Calculated properties

r²SCAN ΔSCF on r²SCAN+rVV10 geometries predicts that a surface Ir atom (bonded to 9 Ir, and to I of the adsorbate; level with the adsorbate-free surface's top heavy atom; one of 3 alike) beside reacted HI (split into I (on Ir) and H (on Ir)) on pristine Ir(111) (coverage = 0.98/nm2) (remark: its lab check passed, but had no case like this; other products may be lower) has an E_B(Ir 4f7/2) (E_F = 0, calibrated to one experimental line) of 60.44 eV, a binding energy offset of the iridium 4f7/2 photoemission peak from the substrate's own peak of -0.37 eV, an initial-state Ir 4f7/2 chemical shift referenced to the substrate signal of -0.39 eV and a final-state (screening) contribution to the Ir 4f7/2 binding energy shift from the substrate line of 0.02 eV.